Calculated properties

| Crystal | Symmetry | Case | Functional | Calculated band-gap energy [eV] | experiment |
|---|---|---|---|---|---|
| SrNbNO2 | P4mm | sheared by +1.5% between the [100] and [001] axes | GW (G0W0 from PBE) | 2.9 | unstrained SrNbNO2 (phase not stated): band gap 1.8 eV |
| CaZrO3 | Pm-3m | fixed CaGeO3 cell | MVS | 3.7 | - |
| SrNiSiGe2 | Fmm2 | - | PBEsol+DMFT | 0.0 | - |
| 2H-SiGe | - | external pressure of 6 GPa | ωB97X | 5.2 | Si0.5Ge0.5 (alloy, amorphous): optical gap 1.43 eV (film, hydrogenated a-Si,Ge:H, about 50 at.% Ge, magnetron sputtered, Tauc plot) |
| Mg3ZnO4 | P4/nmm | - | HSE06 hybrid DFT | 4.4 | - |
| Al5As3Sb2 | Imm2 | - | HSE06 hybrid DFT | 1.4 | - |
| CsNa4Cl5 | Immm | - | HSE06 hybrid DFT | 5.9 | - |
| V2Co | I4/mcm | - | vdW-DF-cx | 0.0 | - |